Computed values

film of Hf$_{2}$S(0001) on ZnSiO$_{3}$(010) / r²SCAN+rVV10 with HSE06 band edges (remark: this method failed a lab check: a barrier's change between two metals on one substrate) / n-SBH 0.71 eV / p-SBH 4.84 eV
HfIr$_{3}$/6H-SiC(000-1) stack / r²SCAN with HSE06 band edges (remark: this method failed its lab check) / n-SBH 0.99 eV / p-SBH 1.92 eV
Ir(110)/1L-PtSe$_{2}$ junction / r²SCAN+rVV10 with HSE06 band edges (remark: this method failed a lab check: a barrier's change between two contacts, against spectra) / n-SBH 1.063 eV / p-SBH 0.678 eV
V$_{2}$AlC/β-Ga$_{2}$O$_{3}$(001) stack / r²SCAN with HSE06 band edges (remark: this method failed its lab check) / n-SBH 0.02 eV / p-SBH 4.17 eV
film of NbGa$_{3}$(001) on Ba$_{3}$In$_{2}$O$_{6}$(001) / r²SCAN+rVV10 with HSE06 band edges (remark: this method failed a lab check: a barrier's change between two metals on one substrate) / n-SBH -0.45 eV / p-SBH 2.57 eV
Ca$_{5}$Au$_{2}$/3C-SiC(001) stack / r²SCAN with HSE06 band edges (remark: this method failed its lab check) / n-SBH 0.55 eV / p-SBH 1.67 eV
film of Fe(110) on BaF$_{2}$(111) / r²SCAN+rVV10 with HSE06 band edges / n-SBH 2.80 eV
Ti$_{2}$AlN/diamond(111) stack / r²SCAN with HSE06 band edges (remark: this method failed its lab check) / n-SBH 4.19 eV / p-SBH 1.10 eV
film of TiN(001) on Zr-terminated CaZrO$_{3}$(010) / r²SCAN+rVV10 with HSE06 band edges / n-SBH 1.40 eV
Ti$_{3}$Ir/GaN(10-10) stack / r²SCAN with HSE06 band edges (remark: this method failed its lab check) / n-SBH 0.59 eV / p-SBH 2.56 eV
ZrPt3 on GaAs(110) / r²SCAN with HSE06 band edges (remark: this method failed its lab check) / n-SBH 0.41 eV / p-SBH 0.81 eV
ScSi/Si(110) stack, with P segregation / r²SCAN with HSE06 band edges (remark: this method failed its lab check) / n-SBH 0.40 eV / p-SBH 0.72 eV
RhPb on GaSb(110) / r²SCAN with HSE06 band edges (remark: this method failed its lab check) / n-SBH 0.43 eV / p-SBH 0.11 eV
film of PrCd(111) on TiO$_{2}$(101) [P4$_{2}$/mnm] / r²SCAN+rVV10 with HSE06 band edges (remark: this method failed a lab check: a barrier's change between two metals on one substrate; 4f levels left out) / n-SBH 0.44 eV / p-SBH 2.93 eV
film of Pt(111) on LiF(110) / r²SCAN+rVV10 with HSE06 band edges / n-SBH 7.39 eV
VB on α-Ga2O3(0001) / r²SCAN with HSE06 band edges (remark: this method failed its lab check) / n-SBH -0.04 eV / p-SBH 4.66 eV
film of Rh(100) on TlAlF$_{4}$(001) / r²SCAN+rVV10 with HSE06 band edges (remark: this method failed a lab check: a barrier's change between two metals on one substrate) / n-SBH 2.58 eV / p-SBH 2.69 eV
Fe(110)/1L-h-BN junction / r²SCAN+rVV10 with HSE06 band edges / n-SBH 2.219 eV / p-SBH 3.402 eV
Im-3m Ta(110) on R-3m KTbS2(10-14) / r²SCAN+rVV10 with HSE06 band edges (remark: this method failed a lab check: a barrier's change between two metals on one substrate; 4f levels left out) / n-SBH 0.51 eV / p-SBH 2.63 eV
film of TiSi$_{2}$(111) [Fddd] on monoclinic Al$_{2}$O$_{3}$(100) / r²SCAN+rVV10 with HSE06 band edges (remark: this method failed a lab check: a barrier's change between two metals on one substrate) / n-SBH 2.94 eV / p-SBH 3.70 eV
K/GaAs(001) stack / r²SCAN with HSE06 band edges (remark: this method failed a lab check: a barrier's change between two contacts on one III–V crystal; this method failed a lab check: a barrier's change between two nitrides or other such compounds on Si or Ge) / n-SBH 0.69 eV / p-SBH 0.53 eV
film of Cu(111) on polar orthorhombic hafnia-structured ZrO$_{2}$(110) / r²SCAN+rVV10 with HSE06 band edges / n-SBH 2.25 eV; vs experimental value: Cu on ZrO2: Schottky barrier for electrons 3.25 eV (ALD film on (100) Si, internal photoemission)
monolayer α-In2Se3 (octahedral In down) on ZrC(100) / r²SCAN+rVV10 with HSE06 band edges (remark: this method failed a lab check: a barrier's change between two contacts, against spectra) / n-SBH -0.522 eV / p-SBH 2.06 eV
film of MoB$_{2}$(10-14) on Ca$_{4}$P$_{2}$O(101) / r²SCAN+rVV10 with HSE06 band edges (remark: this method failed a lab check: a barrier's change between two metals on one substrate) / n-SBH 0.93 eV / p-SBH 1.10 eV